First-principles data

α-quartz SiO2(10-10) with 7.6 vicinal silanols per nm², etch step (*O)2SiF2 + H2O(g) → (*O)SiF2(OH) + *OH (H2O breaking the Si-O back bond; once the site has reacted with 1 HF), 1.31 nm² cell
functional: HSE06-D3(BJ)//r2SCAN+rVV10
calculated gap of the thin slab with its surface states (before the step): 7.31 eV
highest occupied level of the slab (before the step, relative to vacuum): -9.23 eV
lowest unoccupied level of the slab (before the step, relative to vacuum): -1.92 eV
calculated gap of the thin slab with its surface states (at the transition state): 7.31 eV
calculated gap of the thin slab with its surface states (with the products adsorbed): 7.29 eV

Si(100)-(2×1), with one H on each dimer atom, etch step Br2(g) → Br (on a further Si) + Br (on a further Si), with the surface's Si-Si parted, and Si-H formed (the first reaction of Br2 near the Si-Si back bond of (*Si)SiBr3; once the site has reacted with 2 HBr), 1.18 nm² cell
functional: HSE06-D3(BJ)//r2SCAN+rVV10
remark: its electronic state is in doubt; its k-points omit Γ, so the gap may be too wide
calculated gap of the thin slab with its surface states (at the transition state): 0.47 eV

hydrogen-terminated germanium (110) with one Ge-H bond per top-layer atom, etch step (*Ge)(*GeH)Ge(OH)2 + H2O(g) + H2O(g) → (*Ge)Ge(OH)3 + *GeH2 + H2O(g) (H2O breaking the Ge-Ge chain bond, with a second H2O as the proton's relay; once the site has reacted with 1 H2O), supercell cross-section 1.36 nm²
functional: HSE06-D3(BJ)//r2SCAN+rVV10
remark: its k-points omit Γ, so the gap may be too wide; the saddle covers only a later part of the step
calculated gap of the thin slab with its surface states (at the transition state): 1.70 eV